Crystal	Space group	Theory	Result
ordered Mg$_{0.5}$Zn$_{0.5}$Te	Pna2$_1$, #33	r2SCAN+rVV10	mean electron effective mass 0.17 electron masses
ScZr2Bi	Cmcm	r2SCAN	elastic constant (C44) 32.3 GPa; elastic constant (C55) 66.4 GPa; elastic constant (C66) 33.6 GPa
CuScCl$_4$	C2/c, #15	r2SCAN+rVV10	nearest neighbours (Cu–Cl) 2.14 Å; nearest neighbours (Sc–Cl) 2.44 Å
Zr$_2$Nb$_2$Rh	I4/mmm, #139	r2SCAN	volume 18.7 Å³ per atom
Hf$_3$Rh$_2$Zn$_3$	P-62m, #189	r2SCAN	states at Fermi level with spin-orbit coupling 0.53 per eV per atom; cohesive energy with spin-orbit coupling 4.66 eV/atom
Cs2ReBr5F	I4mm	r2SCAN+rVV10	largest spin moment within a sphere 1.33 μB
CaYCo	C2/m, #12	r2SCAN	electrons per atom (filled shells, Y 4d) 2.2; band centre from the Fermi level (filled shells, Y 4d) -1.38 eV; electrons per atom (filled shells, Co 3d) 7.9; band centre from the Fermi level (filled shells, Co 3d) -2.16 eV
SrSnO$_2$	Pmmn, #59	r2SCAN+rVV10	mean electron effective mass 0.72 electron masses